Relaxed structures from a DFT study of the aqueous cleavage of the Al-N bond of AlF2(H2O)-NHAl(OH)2(H2O) (a cluster model of AlN) by acid hydrolysis with H3O⁺; 3 further explicit waters, hydrolysis

They can include metastable forms and fragments. Learned potentials proposed many of the starting structures.

The reactants' complex (2 Al, 2 F, 16 H, 1 N and 8 O atoms, charge +1, singlet), relaxed in B3LYP-D4 in a continuum of water:
29
pbc="F F F"
O -1.145 -0.552 -1.603
Al -1.634 -0.503 0.096
O -3.307 -0.789 0.435
O -1.237 1.123 0.792
N -0.408 -1.68 0.964
Al 1.477 -1.478 0.608
O 2.058 0.142 -0.126
F 2.608 -2.762 0.675
F 1.832 -0.833 2.22
O 1.034 -2.023 -1.238
O 0.282 1.241 2.867
O -0.515 3.11 -0.697
O 0.812 1.195 -2.126
H -1.819 -0.697 -2.282
H -3.723 -1.601 0.116
H -1.008 1.919 0.202
H -0.668 1.186 1.638
H -0.689 -2.636 0.709
H 2.286 0.856 0.491
H 1.647 0.561 -0.958
H 0.239 -1.556 -1.621
H 1.735 -2.017 -1.909
H 0.885 0.469 2.749
H -0.558 -1.624 1.977
H -0.183 1.087 3.704
H 0.009 2.608 -1.364
H -1.238 3.525 -1.192
H 1.191 1.16 -3.018
H 0.036 0.572 -2.11

The products' complex (2 Al, 2 F, 16 H, 1 N and 8 O atoms, charge +1, singlet), relaxed in B3LYP-D4 in a continuum of water:
29
pbc="F F F"
O -3.538 -0.771 -1.574
Al -2.218 -0.399 -0.457
O 3.487 -1.103 0.531
O -0.874 -0.555 -1.946
N -3.581 -0.286 1.065
Al 2.118 0.327 0.297
O 3.403 1.325 -0.85
F 2.799 1.133 1.684
F 1.591 -0.551 -1.143
O -1.643 1.288 -0.211
O 0.906 -0.688 1.374
O 0.846 1.72 -0.044
O -1.229 -1.649 0.381
H 3.77 -1.601 -0.254
H 4.294 -0.874 1.021
H 0.082 -0.551 -1.67
H -0.956 0.111 -2.647
H -3.165 -0.06 1.973
H -4.086 -1.169 1.191
H 4.279 1.53 -0.482
H -2.095 1.832 0.448
H -3.298 -0.96 -2.49
H -4.298 0.425 0.89
H 0.68 -0.313 2.238
H 0.039 -1.087 0.971
H 3.552 1 -1.754
H 0.963 2.537 0.465
H -0.176 1.536 -0.103
H -1.652 -2.148 1.092

The reactants' complex (2 Al, 2 F, 16 H, 1 N and 8 O atoms, charge +1, singlet), relaxed in B3LYP-D4 in a continuum of water:
29
pbc="F F F"
O -1.619 0.997 -1.606
Al -1.939 -0.307 -0.417
O -3.48 -1.141 -0.32
O 2.208 -1.842 0.906
N -0.398 -0.8 0.606
Al 1.403 -0.257 -0.009
O 3.252 0.21 -0.636
F 1.762 0.702 1.439
F 1.25 -1.233 -1.489
O -1.343 -1.661 -1.807
O -0.351 2.253 2.127
O -2.384 1.037 0.963
O 0.827 1.332 -0.966
H -1.632 0.729 -2.536
H -4.112 -0.816 0.333
H 2.841 -1.674 1.625
H 2.602 -2.534 0.35
H -0.374 -1.823 0.658
H 3.613 -0.323 -1.364
H 3.957 0.278 0.03
H -0.355 -1.655 -1.864
H -1.608 -2.583 -1.659
H -0.191 3.154 1.806
H -0.495 -0.505 1.582
H 0.466 1.749 1.908
H -3.076 1.679 0.739
H -1.629 1.556 1.385
H -0.146 1.31 -1.291
H 0.95 2.168 -0.491
